Compound & Space group & Case & Functional & Remark & Result & measured \\
\hline
calcium gallate(001) & P2₁/c & terminated by 2 O over O, O, CaGa, CaGa, Ga, Ga, O, O, 2 O, 2 O, O, O, Ga, Ga, CaGa and Ga & DFT-r2SCAN & - & calculated gap at face 1.98 eV & - \\
wolframite indium tantalate(010) & P2/c & terminated by 2 O over In & DFT-r2SCAN & - & calculated gap at face 3.73 eV & - \\
SrAg₂SnSe₃S(1-11) & P1 & terminated by 2 Se over SrAg₂Sn, from the bulk band edges & DFT-HSE06 & - & electron affinity 4.35 eV & - \\
Al₂Ge₂O₇ & C2/c & substitutional magnesium on the aluminum site & r2SCAN with HSE06 band edges & - & unpaired electrons (charge +3) 0.00; unpaired electrons (charge +2) 1; unpaired electrons (charge +1) 0.00; unpaired electrons (charge 0) 1; unpaired electrons (charge -1) 0.00 & - \\
cuprite (cuprous oxide) & - & substitutional sodium on the copper site next to a vacancy on the copper sublattice & DFT-HSE06 & the host may rearrange around v_Cu(0) & binding energy (positive if they attract) (Fermi level at the valence band's top) 0.58 eV; binding energy (positive if they attract) (between neutral defects) 0.58 eV & - \\
Cu2Sb & P4/nmm & neutral Cu vacancy, site 2c at 0.25 0.25 0.27, Cu-rich & DFT-r2SCAN & - & unrelaxed formation energy 0.02 eV; change of net moment 0.0 μB & - \\
CaMg₃SiN₄ & I4₁/a & silicon-on-magnesium antisite, on the 16f position with (x, y, z) = (0.03, 0.09, 0.56) & DFT-HSE06 & further charges may be stable & transition level above valence band (+2/+1) 3.20 eV; transition level below conduction band (+2/+1) 0.50 eV; transition level above valence band (+1/0) 3.46 eV; transition level below conduction band (+1/0) 0.24 eV & - \\
SrMnO3 & Pm-3m & (211) surface, ending in half a plane of O over SrMnO, from the bulk band edges & r2SCAN+U & - & ionization potential 5.99 eV & - \\
Ag₂SnGeS₄ & Pmn2₁ & vacancy on the germanium sublattice, under the most favorable growth conditions for the defect & r2SCAN with HSE06 band edges & - & formation energy with Fermi level at valence band top (charge +2) 1.58 eV; formation energy with Fermi level at valence band top (charge +1) 2.14 eV; formation energy with Fermi level at valence band top (charge 0) 2.71 eV; formation energy with Fermi level at valence band top (charge -1) 3.76 eV; formation energy with Fermi level at valence band top (charge -2) 4.34 eV; formation energy with Fermi level at valence band top (charge -3) 6.11 eV & - \\
4H-silicon carbide & P6₃mc & substitutional magnesium on the silicon site next to a silicon-on-carbon antisite & DFT-HSE06 & - & binding energy (positive if they attract) (Fermi level at mid-gap) 0.41 eV; binding energy (positive if they attract) (Fermi level at the conduction band's bottom) -0.40 eV; binding energy (positive if they attract) (between neutral defects) 1.61 eV & - \\
Ba₅Sb₄ & Cmce & substitutional germanium on the antimony site, on the 8f position with (x, y, z) = (0, 0.11, 0.61) & r2SCAN+rVV10 with HSE06 band edges & further charges may be stable & unpaired electrons (charge 0) 1; unpaired electrons (charge -1) 0.00 & - \\
Te₂SO₇(100) & Pmn2₁ & terminated by O over Te & r2SCAN+rVV10 & - & empty surface states below conduction bottom 0.37 eV; tensile surface stress averaged over directions 0.2 N/m & - \\
La₂Pd₃AuSn₂(10-11) & P3m1 & terminated by Sn over La and, on the other side, terminated by La over Pd & DFT-r2SCAN & - & mean surface energy 1.12 J/m²; mean tensile surface stress averaged over directions 1.2 N/m & - \\
barium zinc niobate & P-3m1 & self-trapped hole (STH) & DFT-r2SCAN & - & trapping energy 0.48 eV; level above valence band 1.72 eV; distortion energy 1.24 eV; hopping barrier 0.18 eV & - \\
Al & Fm-3m & dilute Au solute & DFT-r2SCAN & it replaces Al & heat of solution from its element -0.47 eV; heat of solution at saturation 0.97 eV; change of volume 0.5 Å³ per solute atom; strongest binding with a neighbouring vacancy 0.20 eV & - \\
monoclinic HfO2 & P21/c & In on Hf's site next to Nb on Hf's site & DFT-HSE06 & - & net spin moment (charge +1) 1 μB; net spin moment (charge 0) 0 μB; net spin moment (charge -1) 1 μB; net spin moment (charge -2) 2 μB & - \\
PbTe0.743Se0.257 & Fm-3m & random alloy & DFT-HSE06 & - & calculated band gap 1.00 eV & - \\
C₁₆H₁₂NiO₁₂(1-11) & P-1 & terminated by H₂O (out of H₂O₂) over half a plane of H, O (out of H₂O₂) and H₂O & r2SCAN+rVV10 & - & moment within spheres of topmost atoms (Ni) 1.68 μB & - \\
C₁₇H₁₅CdNO₆ & C2/c & vacancy on the hydrogen sublattice, 8f position, fractional coordinates 0.14, 0.41, 0.91, with the compound's decomposition products as reservoirs & r2SCAN+rVV10 with HSE06 band edges & - & formation energy with Fermi level in mid gap 1.72 eV & - \\
Co₁.₅Fe₀.₅B & I4/mcm & chemically disordered alloy & DFT-r2SCAN & - & volume 8.7 Å³/atom & - \\
B2 MgAg(100) & - & terminated by Mg over Ag and, on the other side, terminated by Ag over Mg & DFT-r2SCAN & - & mean surface energy 1.10 J/m²; mean tensile surface stress averaged over directions 0.7 N/m & - \\
In2O3 & Ia-3 & Mo migration by the interstitial mechanism, bixbyite, charge +6 & DFT-HSE06 & r2SCAN's barrier changed by -0.56 eV from the smaller supercell to the larger, so it may not be converged in the cell's size; In r2SCAN another form that isn't compact lies up to 0.7 eV below the one that the barrier counts from; The lowest form's or the saddle's largest moves, in the smaller cell and then in HSE06, add up to over 0.8 Å, so HSE06's value is less sure & migration barrier (in all three dimensions) 2.20 eV & - \\
chalcopyrite silver aluminum selenide & - & substitutional fluorine on the selenium site & r2SCAN with HSE06 band edges & - & zero phonon line (hole capture at charge -1) 1.18 eV; relaxation energy (hole capture at charge -1) 0.45 eV; mean phonon energy (hole capture at charge -1) 22 meV; lower bound on the Huang Rhys factor (hole capture at charge -1) 20.4; classical barrier to nonradiative capture (hole capture at charge -1) 0.29 eV; emission peak if radiative (hole capture at charge -1) 0.72 eV & - \\
CrV₂S₄(100) & C2/m & terminated by S over Cr and, on the other side, terminated by S over V & DFT-r2SCAN & - & mean surface energy 1.35 J/m²; mean tensile surface stress averaged over directions 0.3 N/m & - \\
cobalt & Fm-3m & - & DFT-r2SCAN & - & magnetic moment 1.84 μB/atom & saturation moment per atom = 1.8 μB (fcc) \\
K₂ZnSb(SH)S₃ & P-1 & substitutional chlorine on the sulfur site, on the 2i (0.01, 0.8, 0.29) site & r2SCAN with HSE06 band edges & - & zero phonon line (hole capture at charge 0) 1.93 eV; relaxation energy (hole capture at charge 0) 0.96 eV; mean phonon energy (hole capture at charge 0) 18 meV; lower bound on the Huang Rhys factor (hole capture at charge 0) 52.8; classical barrier to nonradiative capture (hole capture at charge 0) 0.24 eV; emission peak if radiative (hole capture at charge 0) 0.97 eV & - \\
BaHfN2 & P4/nmm & Nb on Hf's site & DD-RSH-CAM & - & transition level above valence band (+1/0) 2.24 eV; transition level below conduction band (+1/0) 0.37 eV & - \\
Ag₃VSe₃S & R3m & - & r2SCAN+rVV10 with HSE06 band edges & only lower bounds & p type limit above valence band -0.26 eV; n type limit below conduction band 0.80 eV & - \\
Ge₄Te₃Se & R3m & self-trapped hole (STH) & r2SCAN+rVV10 & no self-trapped carrier was found & trapping energy 0.00 eV & - \\
SrMgSi2 & Pnma & (100) surface, ending in Si over Sr & DFT-r2SCAN & - & tensile surface stress averaged over directions 0.9 N/m & - \\
Al₄C₂SeS & I-4 & substitutional cobalt on the aluminum site & r2SCAN with HSE06 band edges & - & transition level above valence band (+2/+1) 0.22 eV; transition level below conduction band (+2/+1) 2.06 eV; transition level above valence band (+1/0) 0.66 eV; transition level below conduction band (+1/0) 1.63 eV; transition level above valence band (0/-1) 1.63 eV; transition level below conduction band (0/-1) 0.66 eV & - \\
MgAg₃Zn₄(114) & Immm & terminated by MgAg₃Zn₄ over MgAg₃Zn₄ & DFT-r2SCAN & - & outer atoms move out from slab middle (Zn) 0.11 Å; outer atoms move out from slab middle (Ag) 0.04 Å; outer atoms move out from slab middle (Mg) 0.24 Å & - \\